{"formula": "O at the Σ11 (113)[1-10] symmetric tilt grain boundary in fcc Ir", "case": "substituting on the most open Ir site, one solute atom per 0.86 nm²", "xc": "r²SCAN", "remark": "this method missed its lab check; the solute relaxes over 1 Å off that site", "segregation energy from a substitutional site in bulk Ir (negative if bound) [eV]": -0.21}